{"formula": "TiCoP", "sg": "F-43m", "xc": "PBEsol", "formation enthalpy [eV/atom]": -1.10}